First-principles data

ScMnCoP2 in I-4m2 was studied in r2SCAN meta-GGA, where its mean imaginary part of the interband dielectric function from 800 to 2500 nm equals 29.
Within r2SCAN meta-GGA, AuCa4Sn3 in Pmm2 is found to have a mean imaginary part of the interband dielectric function from 800 to 2500 nm of 16.
GeMg2Sc in P4/mmm was studied in r2SCAN meta-GGA, where its mean imaginary part of the interband dielectric function from 800 to 2500 nm equals 18.
GaNi6V in P4/mmm was studied in r2SCAN meta-GGA, where its mean imaginary part of the interband dielectric function from 800 to 2500 nm equals 67.
Within r2SCAN meta-GGA, Hf4NbSn3 in I4/mcm is found to have a mean imaginary part of the interband dielectric function from 800 to 2500 nm of 31.
SrZn4Sn3 in P4/mmm was studied in r2SCAN meta-GGA, where its mean imaginary part of the interband dielectric function from 800 to 2500 nm equals 37.
Within r2SCAN meta-GGA, Au8Mg2Pd in C2/m is found to have a mean imaginary part of the interband dielectric function from 800 to 2500 nm of 41.
Within r2SCAN meta-GGA, CoGa3Ti2 in P63/mmc is found to have a mean imaginary part of the interband dielectric function from 800 to 2500 nm of 37.
FTaTi in Cm was studied in r2SCAN+rVV10, where its mean imaginary part of the interband dielectric function from 800 to 2500 nm equals 29.
Within r2SCAN meta-GGA, SrY3Al8 in R3m is found to have a mean imaginary part of the interband dielectric function from 800 to 2500 nm of 35.
Within r2SCAN meta-GGA, LiP6Zr5 in C2/m is found to have a mean imaginary part of the interband dielectric function from 800 to 2500 nm of 16.
Al9Ga2SiZr4 in Pmmm was studied in r2SCAN meta-GGA, where its mean imaginary part of the interband dielectric function from 800 to 2500 nm equals 26.
Sr2In3Ga4Al in P-4m2 was studied in r2SCAN meta-GGA, where its mean imaginary part of the interband dielectric function from 800 to 2500 nm equals 24.
Within r2SCAN meta-GGA, AsMgPd6 in P4/mmm is found to have a mean imaginary part of the interband dielectric function from 800 to 2500 nm of 41.
AuCuPt2Sc4 in R-3m was studied in r2SCAN meta-GGA, where its mean imaginary part of the interband dielectric function from 800 to 2500 nm equals 26.
Within r2SCAN meta-GGA, Ag4Au4Ca in I4/mmm is found to have a mean imaginary part of the interband dielectric function from 800 to 2500 nm of 28.